Calculated properties

According to HSEsol, Cs15LiPd8I16Cl32 in Cm has a formation energy per atom of -1.22 eV atom⁻¹.
At the r2SCAN+U level, cubic V2Sr3Si3O12 in Ia-3d shows a formation energy per atom of -3.12 eV atom⁻¹.
At the r2SCAN meta-GGA level, orthorhombic barium platinum oxide (Ba3PtO4) in Pmm2 shows a formation energy per atom of -2.33 eV atom⁻¹.
According to r2SCAN meta-GGA, trigonal Ti2NF2 in P-3m1 has a formation energy per atom of -2.72 eV atom⁻¹.
At the r2SCAN+rVV10 level, rhombohedral potassium barium bismuth iodide (KBa2BiI2) in R-3m shows a formation energy per atom of -1.60 eV atom⁻¹.
According to r2SCAN meta-GGA, triclinic TiGa4Sc2CdO12 in P-1 has a formation energy per atom of -2.61 eV atom⁻¹.
At the r2SCAN meta-GGA level, Mg5Sn2 in Ibam shows a formation energy per atom of -0.14 eV atom⁻¹.
At the GGA-PBEsol level, cubic Mg(NO3)2 (magnesium dinitrate) in Pa-3 shows a formation energy per atom of -1.01 eV atom⁻¹. In the lab, it shows a formation enthalpy of -791 kJ/mol (298 K).